| Compound | Symmetry | System | Functional | Remark | Average inverse relaxation time for phonon-defect scattering at 1.5 THz [ns⁻¹] | Average inverse relaxation time for phonon-defect scattering at 2 THz [ns⁻¹] | Average inverse relaxation time for phonon-defect scattering at 3 THz [ns⁻¹] | Average inverse relaxation time for phonon-defect scattering at 4 THz [ns⁻¹] | Average inverse relaxation time for phonon-defect scattering at 6 THz [ns⁻¹] |
|---|---|---|---|---|---|---|---|---|---|
| beta-Ga₂O₃ | C2/m | Ir atom occupying a Ga lattice site, 1 × 10²⁰ charge-neutral defects per cm³ on octahedral gallium sites | r²SCAN + T-matrix and Boltzmann transport | this method missed its lab check | 1.9 | 6.5 | 20 | 31 | 37 |